First-principles data

With DFT (PBEsol), we obtain for RbSbS2 (space group P-1) a calculated widest DOS gap near the Fermi level EF of 1.526 eV and a calculated energy separation between the highest filled and lowest empty states of 1.526 eV. With HSE12, we obtain for a neutral magnesium interstitial (Mg_i) in Mg3Y3PdCuAl (space group P3) (27 atoms/cell) a D(E) averaged from about 0.4 eV below to about 0.4 eV above EF of 0.488 states/eV per atom. Calculations on Zn6Sb3AsO12 (space group Pc) with DFT (PBEsol) yield a GH of 15.10 GPa, a VRH Young's modulus of 35.77 GPa, a largest normal-mode wavenumber at the simulation cell's Brillouin-zone center of 734.0 cm⁻¹, an E_mix (ref. Zn3As2O6 and Zn3Sb2O6, both P21/c) of 1.806 meV/atom, a Poisson's ratio from the Hill-averaged bulk and shear moduli of 0.185 and an isotropic aggregate VP of 2.826 km s⁻¹. With HISS, we obtain for the CrSi (101) surface (space group P4/nmm) (d_slab = 10.3 Å) a calculated bandgap of 0.0 eV. Measurements on bulk CrSi (P213) find a band gap of 0 eV (metallic, no gap). With HSE06 hybrid DFT, we obtain for ordered Sc0.5In0.375Al0.125N (space group Pm) a calculated widest DOS gap near the Fermi level EF of 2.280 eV and a calculated energy separation between the highest filled and lowest empty states of 2.280 eV. With EV93, we obtain for Cs2MnBr6 (space group Fm-3m) (remark: doubtful) a reciprocal of the direction-averaged inverse hole effective mass of 1.763 m0. With SOGGA, we obtain for the (110) surface of Fe2HfF8 (space group I-42m) (3.5 Å film) (remark: doubtful: the run may have ended in a false, metastable or unconverged electronic or spin state) an EA of 5.9 eV. Calculations on ordered Zn0.6Hg0.4Se0.4Te0.6 (space group Imm2) with Stillinger-Weber (force field) yield a compression modulus of 58 GPa. With GAM, we obtain for manganese replacing nickel (MnNi) (site 2 of 2) in PtNi2CuAl4 (space group Pmmm) (substituted fraction x = 1/8) a D(E) averaged from about 0.4 eV below to about 0.4 eV above EF of 0.377 states/eV per atom. Calculations on the Mg3Y3IrZn2 (10-10) surface (space group P-62m) (d_slab = 18.5 Å) with HSE06 hybrid DFT yield an electron work function of 3.0 eV. Calculations on platinum replacing iridium (PtIr) in SrCa2LaIr (space group P2/m) (substituted fraction x = 1/6) with HSEsol yield a D(E) averaged from about 0.4 eV below to about 0.4 eV above EF of 0.606 states/eV per atom. Calculations on the (100) surface of BaPtGa (space group P4/nmm) (4.6 Å film) with rev-vdW-DF2 yield a calculated bandgap of 0.0 eV. Calculations on LiAuP2 (space group C2/m) with r2SCAN meta-GGA yield a volume of 19 Å³ per atom. With r2SCAN meta-GGA, we obtain for a neutral Si vacancy (site 1 of 2) in RuNi3Si8 (space group Fmmm) (24-atom cell) a D(E) averaged from about 0.4 eV below to about 0.4 eV above EF of 0.284 states/eV per atom. Calculations on the ordered Mg0.5Hg0.5Te (100) surface (space group Pmn21) (d_slab = 9.2 Å) with WC yield an EA of 3.7 eV. Calculations on MgHg2S3 (space group Cmc21) with PET-MAD-S 1.6 (machine-learned potential) yield a volume of 25 Å³ per atom. Calculations on TaV2W3 (space group P4/mmm) with r²SCAN-L (remark: doubtful: it includes the strain energy of another functional's geometry) yield a formation energy of -0.1 eV atom⁻¹. With DFT (PBEsol), we obtain for the CaLa2Ni4Ga2 (010) surface (space group C2/m) (d_slab = 4.1 Å) a calculated bandgap of 0.0 eV. With HSE06 hybrid DFT, we obtain for AuBiTe3 (space group Cmc21) a volume of 34 Å³ per atom. With GAM, we obtain for chlorine replacing oxygen (Cl_O) in rhombohedral V2O3 (substituted fraction x = 1/24) a spin polarisation near the Fermi level of 98.34 %, a total magnetic moment per cell of 33 μB and a highest spin magnetic moment among all atomic sites of 2.080 μB. Calculations on the ordered GeS0.5Se0.25Te0.25 (010) surface (space group P21/m) (d_slab = 7.8 Å) with r2SCAN meta-GGA yield an EA of 4.1 eV. With rev-vdW-DF2, we obtain for the InAu2Sb (110) surface (space group P4/mmm) (d_slab = 5.6 Å) an electron work function of 4.6 eV. Calculations on AgLiCdSiSe2S2 (space group P1) with DFT (PBEsol) (remark: doubtful) yield a reciprocal of the direction-averaged inverse hole effective mass of 0.961 m0. With HSE12s, we obtain for Ag4Al3 (space group C2/m) a calculated bandgap of 0.0 eV. Calculations on sulfur replacing arsenic (SAs) (next to 1 Al and 3 Ga) in Ga2AlN2As (space group P3m1) (12.5% S-doped) with r²SCAN+SOC yield a D(E) averaged from about 0.4 eV below to about 0.4 eV above EF of 0.101 states/eV per atom. Calculations on molybdenum replacing tungsten (MoW) in Bi2WO6 (space group Aea2) (substituted fraction x = 1/4) with HSE12 yield a calculated widest DOS gap near the Fermi level EF of 3.838 eV and a calculated energy separation between the highest filled and lowest empty states of 3.838 eV. Calculations on SrMg2Pt (space group R3m) with optB88-vdW yield a calculated bandgap of 0.0 eV. With r2SCAN meta-GGA, we obtain for a neutral zinc-site vacancy (VZn) in ordered Mg0.25Cd0.5Zn0.25O (space group P1) (32 atoms/cell) a total magnetic moment per cell of 1.999 μB and a highest spin magnetic moment among all atomic sites of 0.316 μB. With r²SCAN+SOC, we obtain for the (110) surface of Cd2SSe (space group I41/amd) (3.9 Å film) an EA of 4.2 eV. With TM, we obtain for the MgZn5Se4Te2 (10-10) surface (space group P31m) (d_slab = 12.4 Å) an EA of 3.6 eV. With N12, we obtain for a (001)-cut slab of Au6Cu5In (~13 Å thick ({110} of the parent cubic lattice), outermost Au replaced by Pt) a calculated bandgap of 0.0 eV. Calculations on indium replacing gallium (InGa) (8-fold site) in MgCo4Ga3 (space group R-3m) (substituted fraction x = 1/12) with HSE06 hybrid DFT yield a D(E) averaged from about 0.4 eV below to about 0.4 eV above EF of 0.204 states/eV per atom.